First-principles data

compound & system & method & remark & result \\
\hline
layer of adsorbed CO on silicon-terminated NbSi2 (10-12) & 1.53 nm² of surface per periodic cell & RPBE//rev-vdW-DF2 & not checked against measurements; the surface itself rearranges; at best metastable in rev-vdW-DF2; a forced packing, past saturation & mean adsorption energy (per adsorbate, negative for favorable adsorption) at a surface density of 13.7 nm⁻² -0.01 eV \\
COD overlayer on Rh(211) & 1.07 nm² cell, cod: 1,5-cyclooctadiene & r2SCAN+rVV10//rev-vdW-DF2 & not checked against measurements; a forced packing, past saturation; the slab's lower magnetic state isn't used & mean adsorption energy (per adsorbate, negative for favorable adsorption) at a surface density of 3.7 nm⁻² -1.32 eV \\